Computed values

Os3O6Br5Cl (space group Fmm2)
functional: MS-PBEl
remark: doubtful: the average over energy may be far from the value at the Fermi level itself, and can even change the other way
DOS within ~0.4 eV of EF: 0.663 states/eV per atom

(11-20)-oriented rhombohedral PbSnPo2 surface (space group R-3m, no. 166), 6.9 Å slab
functional: DFT-r2SCAN
WF: 4.3 eV

Zr2Ni2GaSb (space group I-42d), (110) surface, 4.2 Å film
functional: DFT-PBEsol
CBM depth below vacuum: 3.9 eV

orthorhombic Ba2Nb2O7 (space group Cmc21, no. 36)
functional: DFT-HSE06
calculated widest band gap in the vicinity of the Fermi level: 4.437 eV
calculated HOMO-LUMO gap: 4.437 eV

rhombohedral ZrS2 (space group R-3m, no. 166)
functional: HSE06+D3
mean atomic volume: 24 Å³ per atom

(010)-oriented monoclinic In3GaN2As2 surface (space group Cm, no. 8), 3.8 Å slab
functional: DFT-PBEsol
surface energy σ: 0.5 J m⁻²

TiGa2F8 (space group C2/m), (010) surface, 6.9 Å film
functional: DFT (LDA)
IP: 7.8 eV

(001)-oriented monoclinic GaVO4 surface (space group C2/m, no. 12), 12.4 Å slab
functional: DFT-HSE06
IP: 7.9 eV